Computed values

According to PBEsol, In substituting for Zr in HfZrS4 (P21/m) (1 in 4) (remark: doubtful: the moment doesn't fit the electron count, so bands are partly filled on this k-mesh) has a net spin moment of the cell of 0.611 μB and a largest spin moment on one atom of 0.127 μB.
At the r2SCAN+D3(BJ) level, As_S (site 2 of 4) in ordered AlSe₀.₅S₀.₅ (P3m1) (1 out of 12) (remark: doubtful) shows a net spin moment of the cell of 1 μB.